Calculated properties

According to HSE06 on r2SCAN geometries, a Zn atom (bonded to 4 O; 2.54 Å from the defect) at an O vacancy (charge +2; the missing O was bonded to 1 In and 3 Zn; nearest metals Zn at 2.0 Å, In at 2.3 Å, Zn at 2.4 Å, Zn at 2.5 Å and In at 3.6 Å) in amorphous oxide with a metal composition of In:Ga:Zn = 5:1:6 (remark: such values missed their lab check; a learned potential made the glass) has a ⁶⁷Zn quadrupolar coupling constant C_Q of 28.0 MHz. At the r2SCAN-D4//ωB97X-D3(BJ) level, the gas-phase dissociative electron attachment e⁻ + Ti(NEtMe)3 → Ti(NEtMe)2 + NEtMe⁻ (remark: not checked against measurements) shows a thermodynamic threshold energy at 0 K of 2.82 eV. According to LDA, polar orthorhombic (Pca21) HfO2 with Y on 6.25% of the cation sites and Nb on 6.25% of the cation sites (stress-free, one quasi-random Hf28Y2Nb2O64 cell, uniform polarization reversal with the polar and spacer layers swapping roles) (remark: the same calculation in r2SCAN+rVV10 missed its lab check; another path to the same state is lower; real films switch at far lower fields) has an intrinsic coercive field from max. dE/dP along the path, forward switching of 18.9 MV/cm and an intrinsic coercive field for backward switching, from the steepest slope of the energy path of 19.2 MV/cm. According to HSE06 on r2SCAN geometries, an O atom (bonded to 2 In and 1 Ga; 3.45 Å from the defect) at an O vacancy (charge 0; the missing O was bonded to 2 In and 1 Ga; nearest metals Ga at 1.6 Å, In at 2.0 Å, In at 2.2 Å, Ga at 3.0 Å and In at 3.5 Å) in amorphous In-Ga-O with In:Ga = 3:1 (remark: such values missed their lab check; a learned potential made the glass) has a NQCC C_Q for ¹⁷O of 6.36 MHz.